{"compound": "Co2Pt", "space_group": "I4/mmm", "system": "(110) surface, 7.4 Å film", "method": "r²SCAN", "surface energy σ [J m⁻²]": 2.23}
{"compound": "GaCo4La", "space_group": "P-6m2, No. 187", "method": "PBEsol", "a-axis length [Å]": 5.114, "lattice parameter c [Å]": 3.811}